First-principles data

r2SCAN gives a neutral O vacancy in LaMn7O12 (Im-3) (40-atom cell) an average outward breathing displacement of the defect's nearest neighbours of -0.027 Å and a largest displacement of a host atom of 0.154 Å.

r2SCAN gives neutral Ga on the Pd site (Ga_Pd) in GaPd₂Sc₂ (Immm) (30-atom cell) an average outward breathing displacement of the defect's nearest neighbours of 0.007 Å and a largest displacement of a host atom of 0.063 Å.

r2SCAN predicts that a neutral vacancy on the Sb sublattice (V_Sb) in GaSb (R3̄m) (28-atom cell) has an average outward breathing displacement of the defect's nearest neighbours of -0.079 Å and a largest displacement of a host atom of 0.526 Å.

r2SCAN gives a neutral vacancy on the Ba sublattice (V_Ba) in BaF₆Si (Fm3̄m) (32-atom cell) an average outward breathing displacement of the defect's nearest neighbours of 0.032 Å and a largest displacement of a host atom of 0.032 Å.

r2SCAN gives a neutral Ga vacancy (site 1 of 3) in InGa3P3As (R3m) (32-atom cell) an average outward breathing displacement of the defect's nearest neighbours of -0.568 Å and a largest displacement of a host atom of 2.181 Å.

r2SCAN predicts that a neutral vacancy on the Cl sublattice (V_Cl) (site 1 of 3) in AgCl (R3m) (24-atom cell) has an average outward breathing displacement of the defect's nearest neighbours of -0.762 Å and a largest displacement of a host atom of 1.294 Å.

r2SCAN predicts that a neutral vacancy on the Cu sublattice (V_Cu) (site 4 of 5) in AuCu₇Sn₈ (P2/m) (32-atom cell) has an average outward breathing displacement of the defect's nearest neighbours of -0.050 Å and a largest displacement of a host atom of 0.120 Å.

r2SCAN predicts that a neutral vacancy on the Ga sublattice (V_Ga) in Cl₂CuGaI₂ (P1) (36-atom cell) has an average outward breathing displacement of the defect's nearest neighbours of 0.419 Å and a largest displacement of a host atom of 1.737 Å.

r2SCAN gives neutral Nb on the Ti site (Nb_Ti) in Ba₃NbO₉Ti₂ (P3̄m1) (30-atom cell) an average outward breathing displacement of the defect's nearest neighbours of 0.009 Å and a largest displacement of a host atom of 0.056 Å.

r2SCAN gives a neutral vacancy on the O sublattice (V_O) (4-fold site) in HfO₆PtSr₂ (C2/m) (30-atom cell) an average outward breathing displacement of the defect's nearest neighbours of -0.116 Å and a largest displacement of a host atom of 0.328 Å.

r2SCAN gives neutral Al on the Si site (Al_Si) in Al₄PtSi (R3̄m) (24-atom cell) an average outward breathing displacement of the defect's nearest neighbours of 0.031 Å and a largest displacement of a host atom of 0.036 Å.

r2SCAN gives neutral vanadium on the Cr site (next to 1 Cr and 7 V) in Cr₃V₁₃ (Amm2) (32-atom cell) an average outward breathing displacement of the defect's nearest neighbours of 0.036 Å and a largest displacement of a host atom of 0.050 Å.

r2SCAN predicts that neutral As on the In site (As_In) (next to 1 As and 3 Sb) in Al₅As₆In₂Sb (Cm) (42-atom cell) has an average outward breathing displacement of the defect's nearest neighbours of 0.024 Å and a largest displacement of a host atom of 0.137 Å.

r2SCAN gives a neutral vacancy on the Zn sublattice (V_Zn) in AuC₂Nb₄Zn (P6̄m2) (32-atom cell) an average outward breathing displacement of the defect's nearest neighbours of -0.018 Å and a largest displacement of a host atom of 0.067 Å.

r2SCAN gives a neutral vacancy on the Se sublattice (V_Se) (next to 1 Hg and 3 Zn) in Hg₂Se₂Te₅Zn₅ (P1) (28-atom cell) (remark: doubtful: a label or description may not fit the structure that was computed) an average outward breathing displacement of the defect's nearest neighbours of -0.227 Å.

HSE06 gives neutral Sn on the Pb site (Sn_Pb) in CdPb₂S₅Sn₂ (C2/m) (30-atom cell) an average outward breathing displacement of the defect's nearest neighbours of -0.043 Å.

r2SCAN gives neutral Sc on the In site (Sc_In) (site 1 of 2) in ordered Sc₀.₂₅In₀.₅Al₀.₂₅N (P2/m) (32-atom cell) an average outward breathing displacement of the defect's nearest neighbours of -0.041 Å and a largest displacement of a host atom of 0.072 Å.

r2SCAN gives a neutral Ru-on-Mg antisite in MgRu2Ge2 (P4/mbm) (30-atom cell) an average outward breathing displacement of the defect's nearest neighbours of -0.032 Å and a largest displacement of a host atom of 0.242 Å.

HSE06 gives a neutral O vacancy (site 1 of 4) in CdSnGe2O7 (Imma) (44-atom cell) an average outward breathing displacement of the defect's nearest neighbours of -0.064 Å and a largest displacement of a host atom of 0.085 Å.

HSE06 gives a neutral vacancy on the O sublattice (V_O) (site 1 of 3) in ordered Mg₀.₇₅Zn₀.₂₅O (Imm2) (32-atom cell) an average outward breathing displacement of the defect's nearest neighbours of -0.033 Å and a largest displacement of a host atom of 0.240 Å.

r2SCAN gives a neutral vacancy on the Al sublattice (V_Al) (site 2 of 2) in Al₃Pd₄Ti (R3̄m) (32-atom cell) an average outward breathing displacement of the defect's nearest neighbours of 0.006 Å and a largest displacement of a host atom of 0.052 Å.

r2SCAN gives neutral In on the Ga site (In_Ga) in famatinite-type In₀.₇₅Ga₀.₂₅As (32-atom cell) an average outward breathing displacement of the defect's nearest neighbours of 0.138 Å and a largest displacement of a host atom of 0.140 Å.

r2SCAN gives a neutral vacancy on the Fe sublattice (V_Fe) (site 4 of 4) in Fe₈Sc₃Ti (R3m) (36-atom cell) (remark: doubtful) an average outward breathing displacement of the defect's nearest neighbours of -0.013 Å and a largest displacement of a host atom of 0.081 Å.

r2SCAN predicts that a neutral vacancy on the Zn sublattice (V_Zn) (14-fold site) in GaY₄Zn₃ (R3̄m) (32-atom cell) has an average outward breathing displacement of the defect's nearest neighbours of -0.001 Å and a largest displacement of a host atom of 0.105 Å.

r2SCAN gives a neutral vacancy on the Cu sublattice (V_Cu) (site 3 of 4) in Au₃Cu₈ (C2/m) (33-atom cell) an average outward breathing displacement of the defect's nearest neighbours of -0.013 Å and a largest displacement of a host atom of 0.093 Å.

r2SCAN predicts that a neutral vacancy on the Sc sublattice (V_Sc) (site 2 of 3) in InN₈Sc₆Y (P4/mmm) (32-atom cell) has an average outward breathing displacement of the defect's nearest neighbours of 0.126 Å and a largest displacement of a host atom of 0.131 Å.

r2SCAN predicts that neutral Sn on the In site (Sn_In) in Ag₅InSn (C2/c) (28-atom cell) has an average outward breathing displacement of the defect's nearest neighbours of 0.016 Å and a largest displacement of a host atom of 0.038 Å.

r2SCAN gives neutral Zr on the Nb site (Zr_Nb) in NbZr₂ (P4/nmm) (24-atom cell) an average outward breathing displacement of the defect's nearest neighbours of 0.039 Å and a largest displacement of a host atom of 0.069 Å.

PBEsol gives a neutral Al-on-As antisite in GaAl3P2As2 (P-4m2) (32-atom cell) an average outward breathing displacement of the defect's nearest neighbours of 0.111 Å and a largest displacement of a host atom of 0.132 Å.

r2SCAN predicts that a neutral vacancy on the Mo sublattice (V_Mo) (next to 8 Mo and 4 Pt) in CoMo₆Pt (P4/mmm) (32-atom cell) has an average outward breathing displacement of the defect's nearest neighbours of -0.038 Å and a largest displacement of a host atom of 0.046 Å.

r2SCAN gives a neutral vacancy on the La sublattice (V_La) in LaPt₄Zn (F4̄3m) (24-atom cell) an average outward breathing displacement of the defect's nearest neighbours of -0.339 Å and a largest displacement of a host atom of 1.244 Å.

r2SCAN gives a neutral vacancy on the Mn sublattice (V_Mn) in MnNaO₄ (P2₁/c) (24-atom cell) (remark: doubtful: the result may have an error that comes from the set-up or the analysis) an average outward breathing displacement of the defect's nearest neighbours of -1.347 Å.